| formula | case | theory | remark | result |
|---|---|---|---|---|
| Ta–N bond cleavage in TaO(OH)<sub>2</sub>-NHTaO(OH)<sub>2</sub> (a cluster model of an oxidized tantalum nitride surface) by HCl in aqueous solution | microsolvated by 3 additional H2O, c(preassociated etchant) = 1 mol/L, entering ligand first adds to the metal center | r2SCAN-D4/SMD//B3LYP-D4 | this method missed its lab check; includes the metal's uptake of water; the metal may hold too few waters; forms with a further bridge, which can be much lower, were left out | Gibbs energy of the reactant complex relative to the separated reactants (25 °C) -115.1 kJ/mol; Gibbs energy of the first transition state relative to the separated reactants (Ta-Cl forms, 25 °C) -99.3 kJ/mol; Gibbs energy of the intermediate relative to the separated reactants (with the bond whole and a new group other than water on the metal, 25 °C) -126.6 kJ/mol; Gibbs energy of the second transition state relative to the separated reactants (Ta-N breaks and H transfer, 25 °C) -79.2 kJ/mol; Gibbs energy of the product complex relative to the separated reactants (25 °C) -179.3 kJ/mol |
| the aqueous cleavage of the Al-Sb bond of AlCl2(H2O)-SbH2 (a cluster model of AlSb) by OH⁻ | 3 further explicit waters, etchant at 1 mol/L, hydrolysis | r2SCAN-D4/SMD//B3LYP-D4 | this method missed its lab check; includes the metal's uptake of water; the metal may hold too few waters | Gibbs energy of the reactant complex relative to the separated reactants (25 °C) -78.1 kJ/mol; Gibbs energy of the first transition state relative to the separated reactants (Al-Sb breaks, 25 °C) -56.8 kJ/mol; Gibbs energy of the intermediate relative to the separated reactants (with the bond broken and no new group other than water on the metal, 25 °C) -85.4 kJ/mol; Gibbs energy of the second transition state relative to the separated reactants (H transfer, 25 °C) -86.6 kJ/mol; Gibbs energy of the product complex relative to the separated reactants (25 °C) -150.1 kJ/mol |
| the aqueous cleavage of the Hf-O bond of Hf(OH)3-OZr(OH)3 (a cluster model of doped or mixed HfO2) by OH⁻ | 3 further explicit waters, etchant at 1 mol/L, hydrolysis | PBE0-D3(BJ)/SMD//B3LYP-D4 | this method missed its lab check; includes the metal's uptake of water; the metal may hold too few waters; forms with a further bridge, which can be much lower, were left out | Gibbs energy of the reactant complex relative to the separated reactants (25 °C) -101.3 kJ/mol; Gibbs energy of the transition state relative to the separated reactants (Hf-O breaks, 25 °C) -47.4 kJ/mol |
| aqueous oxidation of the Si-H bond of SiF3-H by peracetic acid with HF | 1 mol dm⁻³ preassociated etchant, 3 further water molecules treated explicitly, oxidation in more than one elementary step | r2SCAN-D4/SMD//B3LYP-D4 | this method missed its lab check | Gibbs energy of the reactant complex relative to the separated reactants (25 °C) 14.9 kJ/mol; Gibbs energy of the first transition state relative to the separated reactants (Si-O forms and 3 H transfers, 25 °C) 21.7 kJ/mol; Gibbs energy of the first intermediate relative to the separated reactants (adduct, 25 °C) 18.1 kJ/mol; Gibbs energy of the second transition state relative to the separated reactants (Si-F forms and H transfer, 25 °C) 32.6 kJ/mol; Gibbs energy of the second intermediate relative to the separated reactants (adduct, 25 °C) 24.3 kJ/mol; Gibbs energy of the third transition state relative to the separated reactants (H-O forms, Si-H breaks and O-O breaks, 25 °C) 33.6 kJ/mol |
| SiF<sub>3</sub>-CH<sub>2</sub>OH cluster (modelling a low-k film, as deposited or after a plasma) undergoing Si-C bond cleavage by OH⁻ in water | microsolvated by 3 extra waters, 1 mol/L etchant, associative route | PBE0-D3(BJ)/SMD//B3LYP-D4 | this method missed its lab check | Gibbs energy of the reactant complex relative to the separated reactants (25 °C) 4.2 kJ/mol; Gibbs energy of the first transition state relative to the separated reactants (Si-O forms and H transfer, 25 °C) 16.1 kJ/mol; Gibbs energy of the intermediate relative to the separated reactants (adduct, 25 °C) -67.2 kJ/mol; Gibbs energy of the second transition state relative to the separated reactants (Si-O forms, Si-C breaks and H transfer, 25 °C) 68.7 kJ/mol; Gibbs energy of the product complex relative to the separated reactants (25 °C) -168.8 kJ/mol |
| aqueous reaction GeF<sub>3</sub>-OSi(OH)<sub>3</sub> + HF (Ge–O cleavage, Ge silicate cluster model) | microsolvated by 3 extra waters, 1 mol/L etchant, associative route | ωB97M-V/C-PCM//B3LYP-D4 | this method missed its lab check | Gibbs energy of the reactant complex relative to the separated reactants (25 °C) 27.5 kJ/mol; Gibbs energy of the first intermediate relative to the separated reactants (adduct, 25 °C) -4.7 kJ/mol; Gibbs energy of the second transition state relative to the separated reactants (Ge-F forms and H transfer, 25 °C) -3.3 kJ/mol; Gibbs energy of the second intermediate relative to the separated reactants (adduct, 25 °C) -39.2 kJ/mol; Gibbs energy of the third intermediate relative to the separated reactants (adduct, 25 °C) -48.4 kJ/mol; Gibbs energy of the fourth transition state relative to the separated reactants (Ge-O breaks and H transfer, 25 °C) 1.5 kJ/mol |
| wet chemical oxidation of the Si-Si bond in silicon (cluster model Si(SiH<sub>3</sub>)(OH)<sub>2</sub>-SiH<sub>3</sub>) by aqueous HO<sub>2</sub>⁻ | explicit solvation by 4 extra waters, 1 molar etchant, oxidation in more than one elementary step | ωB97M-V/C-PCM//B3LYP-D4 | this method missed its lab check | Gibbs energy of the reactant complex relative to the separated reactants (25 °C) -22.2 kJ/mol; Gibbs energy of the first transition state relative to the separated reactants (Si-O forms, 25 °C) 6.4 kJ/mol; Gibbs energy of the intermediate relative to the separated reactants (adduct, 25 °C) -8.4 kJ/mol; Gibbs energy of the second transition state relative to the separated reactants (Si-O forms, Si-Si breaks, O-O breaks and H transfer, 25 °C) 4.9 kJ/mol; Gibbs energy of the product complex relative to the separated reactants (25 °C) -570.9 kJ/mol |
| NH<sub>3</sub>-promoted aqueous hydrolysis of the Si–H bond in a Si(SiH<sub>3</sub>)<sub>2</sub>(OH)-H cluster representing silicon | microsolvated by 3 extra waters, 1 mol/L etchant, associative route | DLPNO-CCSD(T)/CBS//B3LYP-D4 plus ωB97M-V/SMD solvation | this method missed its lab check | Gibbs energy of the reactant complex relative to the separated reactants (25 °C) 21.9 kJ/mol; Gibbs energy of the first transition state relative to the separated reactants (Si-O forms and H transfer, 25 °C) 58.2 kJ/mol; Gibbs energy of the first intermediate relative to the separated reactants (adduct, 25 °C) 54.1 kJ/mol; Gibbs energy of the second intermediate relative to the separated reactants (with the bond broken and a new group on the center, 25 °C) 77.0 kJ/mol; Gibbs energy of the product complex relative to the separated reactants (25 °C) -44.2 kJ/mol |
| HF-mediated Al–N bond scission in the AlN model cluster Al(OH)<sub>2</sub>(H<sub>2</sub>O)-NH<sub>2</sub> in water | explicit solvation by 3 further H2O, 1 mol dm⁻³ etchant, mechanism in which the metal first coordinates the new ligand | LC-ωPBE-D3(BJ)/SMD//B3LYP-D4 | this method missed its lab check; includes the metal's uptake of water; the metal may hold too few waters | Gibbs energy of the reactant complex relative to the separated reactants (25 °C) 0.2 kJ/mol; Gibbs energy of the first transition state relative to the separated reactants (Al-F forms and H transfer, 25 °C) 27.4 kJ/mol; Gibbs energy of the intermediate relative to the separated reactants (with the bond whole and a new group other than water on the metal, 25 °C) -30.3 kJ/mol; Gibbs energy of the second transition state relative to the separated reactants (Al-N breaks, 25 °C) 5.4 kJ/mol; Gibbs energy of the product complex relative to the separated reactants (25 °C) -42.6 kJ/mol |
| NH<sub>3</sub>-assisted hydrolysis of the Ge–Ge bond in the germanium cluster model GeH<sub>2</sub>(OH)-GeH<sub>3</sub> in aqueous solution | microsolvated by 3 extra waters, 1 mol/L etchant, associative route | PBE0-D3(BJ)/SMD//B3LYP-D4 | this method missed its lab check | Gibbs energy of the reactant complex relative to the separated reactants (25 °C) 17.2 kJ/mol; Gibbs energy of the first intermediate relative to the separated reactants (adduct, 25 °C) 53.1 kJ/mol; Gibbs energy of the second transition state relative to the separated reactants (Ge-Ge breaks, 25 °C) 100.9 kJ/mol; Gibbs energy of the second intermediate relative to the separated reactants (with the bond broken and a new group on the center, 25 °C) 85.8 kJ/mol; Gibbs energy of the third transition state relative to the separated reactants (H transfer, 25 °C) 107.2 kJ/mol; Gibbs energy of the product complex relative to the separated reactants (25 °C) 22.5 kJ/mol |
| silicon oxidation by aqueous H<sub>2</sub>O<sub>2</sub> in the cluster approximation (Si-Si bond of Si(SiH<sub>3</sub>)F<sub>2</sub>-SiH<sub>3</sub>) | c(etchant) = 1 mol dm⁻³, one-step oxidation, no extra explicit water molecules | LC-ωPBE-D3(BJ)/SMD//B3LYP-D4 | this method missed its lab check | Gibbs energy of the reactant complex relative to the separated reactants (25 °C) 27.4 kJ/mol; Gibbs energy of the product complex relative to the separated reactants (25 °C) -522.0 kJ/mol |
| reaction in water of the HF<sub>2</sub>⁻ anion with the silicon nitride model compound Si(OH)<sub>3</sub>-NHSi(NH<sub>2</sub>)<sub>3</sub> to break the Si–N bond | microsolvated by 3 extra waters, 1 mol/L etchant, associative route | ωB97M-V/C-PCM//B3LYP-D4 | this method missed its lab check | Gibbs energy of the reactant complex relative to the separated reactants (25 °C) 8.7 kJ/mol; Gibbs energy of the first transition state relative to the separated reactants (Si-F forms, 25 °C) 65.3 kJ/mol; Gibbs energy of the intermediate relative to the separated reactants (adduct, 25 °C) 7.8 kJ/mol; Gibbs energy of the product complex relative to the separated reactants (25 °C) -21.0 kJ/mol |
| the aqueous oxidation of the Si-H bond of SiH(NH2)2-H (a cluster model of hydrogen-rich nitride or polysilazane) by HO2⁻ | 3 further explicit waters, etchant at 1 mol/L, multistep oxidation | ωB97M-V/SMD//B3LYP-D4 | this method missed its lab check | Gibbs energy of the reactant complex relative to the separated reactants (25 °C) 16.3 kJ/mol; Gibbs energy of the first transition state relative to the separated reactants (Si-O forms and H transfer, 25 °C) 40.1 kJ/mol; Gibbs energy of the first intermediate relative to the separated reactants (adduct, 25 °C) 22.9 kJ/mol; Gibbs energy of the second transition state relative to the separated reactants (H transfer, 25 °C) 29.0 kJ/mol; Gibbs energy of the second intermediate relative to the separated reactants (adduct, 25 °C) -4.0 kJ/mol; Gibbs energy of the third transition state relative to the separated reactants (Si-O forms and 2 H transfers, 25 °C) 61.7 kJ/mol |
| HF-mediated Si–O bond scission in the SiO<sub>2</sub> model cluster Si(OH)<sub>3</sub>-OSi(OH)<sub>2</sub>F in water | microsolvated by 3 extra waters, 1 mol/L etchant, associative route | ωB97M-V/C-PCM//B3LYP-D4 | this method missed its lab check | Gibbs energy of the reactant complex relative to the separated reactants (25 °C) 13.2 kJ/mol; Gibbs energy of the first transition state relative to the separated reactants (Si-F forms and 2 H transfers, 25 °C) 56.7 kJ/mol; Gibbs energy of the first intermediate relative to the separated reactants (adduct, 25 °C) 39.7 kJ/mol; Gibbs energy of the second transition state relative to the separated reactants (H transfer, 25 °C) 35.5 kJ/mol; Gibbs energy of the second intermediate relative to the separated reactants (adduct, 25 °C) 31.9 kJ/mol; Gibbs energy of the third transition state relative to the separated reactants (Si-O breaks, 25 °C) 32.0 kJ/mol |